Computed values

Calculations on a free-standing (110) film of 8 cation layers cut from monoclinic (P21/c) HfO2 (with 5 H2O taken up on each face per 38 Å² cell) with PBEsol on r2SCAN+rVV10 geometries (remark: not checked against measurements) yield a ΔE vs. bulk m-phase (P21/c) and free H2O at 0 K of -278.5 meV per cation.
Calculations on a Ti atom (bonded to 6 N at 1.74 to 2.55 Å; bonded to the added N; 0.3 Å outside the electrode's outer plane) at N on O's site (2.1 Å into the amorphous HfO2 from the electrode's outer plane) in a stack of a-HfO2 between two TiN(001) contacts (5.2 extra O/nm²) with LAK ΔSCF on r2SCAN geometries (remark: atoms' shifts narrowly missed their lab check; one small model of the interface; the stack has a lower, rebuilt form) yield a XPS binding-energy shift of Ti 2p from the same atom's defect-free value of -0.76 eV.
Calculations on Se on Si's site next to a vacancy of Si in diamond cubic Si in Fd-3m (charge 0, spin 1, about C3v symmetry, nucleus: Si with 4 Si at 2.36 Å, 3.96 Å from the atom with the most spin, mean of 3 alike) with HSE06 (remark: the ground state is unsure) yield a Voronoi spin population of the atom of 0.024 electrons, a s-projected spin magnetization within the atom's PAW sphere of 0.002 electrons, a Np↑ − Np↓ in the atom's PAW sphere of 0.009 electrons and a d contribution to the site's PAW-sphere spin magnetisation of 0.001 electrons.
Calculations on dissociative ionization of gaseous Sb(SiH3) by electron impact yielding Sb⁺ + SiH3 + 2 e⁻ with B2GP-PLYP-D3(BJ)//ωB97X-D3(BJ) (remark: not checked against measurements; an atom's spin-orbit lowering may be too small) yield an Eth (thermochemical, 0 K) of 10.79 eV.